First-principles data

| Formula | Symmetry | System | Method | Result |
|---|---|---|---|---|
| MgZnGaAl3O8 | R3m | -0.8% biaxial strain in the (0001) plane | PBEsol | average volume per atom 9.6 Å³/atom |
| KLaHfO4 | P4/nmm, tetragonal | - | r2SCAN | calculated density 6.381 g/cm3; average nearest-neighbor distance 2.167 Å; a-axis lattice constant 3.978 Å; c-axis lattice parameter 13.83 Å; average nearest-neighbor distance at the 5-coordinate Hf site 2.021 Å |